Calculated properties

r2SCAN+rVV10 gives a 3-atom Fe cluster on monolayer MoSe2 (lowest flat-lying form) (remark: the flat form isn't level) a min. d(Fe–Fe), intracluster of 2.25 Å, a shortest bond length to surface Se of 2.33 Å, a Bader charge transfer from the cluster to the support (positive when the cluster loses electrons) of 0.91 e, a net spin magnetization of the cluster by Hirshfeld partitioning of 8.7 μ_B and a metal–support adhesion energy of the whole cluster, with the free cluster held in its adsorbed shape (positive if bound) of 2.29 eV. r2SCAN+rVV10 gives a 3-atom Fe cluster on clean beta-phase Si₃N₄(0001) (lowest heaped or upright form) (remark: an atom lies within the surface; the surface is metastable, as it has a lower form) a min. d(Fe–Fe), intracluster of 2.34 Å, a shortest bond length to surface N of 1.91 Å, a Bader charge transfer from the cluster to the support (positive when the cluster loses electrons) of 1.91 e, a net spin magnetization of the cluster by Hirshfeld partitioning of 10.4 μ_B and a metal–support adhesion energy of the whole cluster, with the free cluster held in its adsorbed shape (positive if bound) of 8.91 eV. r2SCAN+rVV10 predicts that Fe_2 on clean Si(100)-p(2×2) with buckled dimers (lowest heaped or upright form) (remark: an atom lies within the surface) has a min. d(Fe–Fe), intracluster of 2.36 Å, a shortest bond length to surface Si of 2.26 Å, a Bader charge transfer from the cluster to the support (positive when the cluster loses electrons) of 0.55 e, a net spin magnetization of the cluster by Hirshfeld partitioning of 5.0 μ_B and a metal–support adhesion energy of the whole cluster, with the free cluster held in its adsorbed shape (positive if bound) of 5.50 eV. r2SCAN+rVV10 gives a 6-atom iron nucleus on the clean TiC(100) surface (lowest heaped or upright form) a min. d(Fe–Fe), intracluster of 2.30 Å, a shortest bond length to surface C of 1.88 Å, a Bader charge transfer from the cluster to the support (positive when the cluster loses electrons) of 0.93 e, a net spin magnetization of the cluster by Hirshfeld partitioning of 17.6 μ_B and a metal–support adhesion energy of the whole cluster, with the free cluster held in its adsorbed shape (positive if bound) of 10.77 eV. r2SCAN+rVV10 gives Fe_2 on monolayer h-BN (lowest flat-lying form) a min. d(Fe–Fe), intracluster of 2.13 Å, a shortest bond length to surface N of 2.12 Å, a Bader charge transfer from the cluster to the support (positive when the cluster loses electrons) of 0.36 e, a net spin magnetization of the cluster by Hirshfeld partitioning of 6.2 μ_B and a metal–support adhesion energy of the whole cluster, with the free cluster held in its adsorbed shape (positive if bound) of 0.59 eV.